First-principles data

Q: What does DFT-LDA give for SnPtS4 [P2/m] (remark: doubtful: it includes the strain energy of another functional's geometry)?
A: The enthalpy of formation is -0.55 eV/atom.

Q: What does DFT (PBE) give for PtNi3Ge4 [R3, #146] (remark: doubtful: it includes the strain energy of another functional's geometry)?
A: The enthalpy of formation is -0.13 eV/atom.

Task: estimate the WC result for BaCaHfZrO6 [F-43m] (remark: doubtful: it includes the strain energy of another functional's geometry).
Answer: enthalpy of formation -3.54 eV/atom

Q: What does DFT (PBE) give for Sr2MgReS6 [Fm-3m, #225] (started as I4/mmm)?
A: The enthalpy of formation is -0.96 eV/atom.

Task: estimate the rev-vdW-DF2 result for VNbSe4 [P-6m2].
Answer: enthalpy of formation -0.79 eV/atom

Q: What does MS2 give for W4Se5Te3 [Pm, #6] (remark: doubtful: it includes the strain energy of another functional's geometry)?
A: The enthalpy of formation is -0.36 eV/atom.

Q: What does PET-OMat-S (machine-learned potential) give for NbW [I41/amd, #141]?
A: The enthalpy of formation is -0.02 eV/atom.

Q: What does DFT (PBE) give for Zr2V2WRe [C2/m, #12]?
A: The enthalpy of formation is -0.25 eV/atom.

Task: estimate the MACE-MPA-0 (machine-learned potential) result for half-Heusler TaFeSb [F-43m].
Answer: enthalpy of formation -0.17 eV/atom

Q: What does DFT (PBEsol) give for NiCuGe2 [Pnnm, #58]?
A: The enthalpy of formation is -0.15 eV/atom.

Q: What does SevenNet-0 (machine-learned potential) give for zinc difluoride [Fm-3m, #225]?
A: The enthalpy of formation is -2.16 eV/atom.
When ZnF2 (tetragonal, P42/mnm) is measured, the formation enthalpy is -764 kJ/mol.

Q: What does DFT (PBE) give for In4PSb3 [P3m1, #156] (remark: doubtful: it includes the strain energy of another functional's geometry)?
A: The enthalpy of formation is -0.11 eV/atom.

Task: estimate the DFT (PBE) result for MgZn4CoO6 [P3m1, #156] (remark: not the ground state).
Answer: enthalpy of formation -1.48 eV/atom

Q: What does DFT (PBEsol) give for PdIn3 [P63/mmc, #194]?
A: The enthalpy of formation is -0.09 eV/atom.

Task: estimate the DFT (PBEsol) result for GeTiCSn [R3m, #160] (remark: doubtful: it includes the strain energy of another functional's geometry).
Answer: enthalpy of formation 0.26 eV/atom

Task: estimate the WC result for mercurous oxide [Pn-3m, #224].
Answer: enthalpy of formation 0.17 eV/atom

Q: What does DFT (PBEsol) give for Hf2Ti2VN5 [I4/mmm, #139]?
A: The enthalpy of formation is -1.77 eV/atom.

Q: What does DFT (PBEsol) give for barium acetylide [P6/mmm, #191]?
A: The enthalpy of formation is 1.11 eV/atom.
In experiments on BaC2 (I4/mmm), the formation enthalpy is -0.26 eV/atom (298 K).

Task: estimate the PBE+U result for Ca5V3O12 [P-1, #2].
Answer: enthalpy of formation -2.94 eV/atom

Q: What does DFT (PBEsol) give for BaCaHf2O6 [P4/mmm, #123] (remark: doubtful: it includes the strain energy of another functional's geometry)?
A: The enthalpy of formation is -3.32 eV/atom.

Q: What does r2SCAN meta-GGA give for Pb2BiTaO6 [P4/mmm, #123]?
A: The enthalpy of formation is -1.62 eV/atom.

Task: estimate the DFT (PBEsol) result for Ge2ScSb3Se8 [C222, #21].
Answer: enthalpy of formation -0.41 eV/atom

Task: estimate the DFT-LDA result for TaWSe4 [P-6m2, #187].
Answer: enthalpy of formation -0.72 eV/atom

Q: What does DFT (PBE) give for Tb2Ni17Si8P [Fmmm, #69]?
A: The enthalpy of formation is -0.58 eV/atom.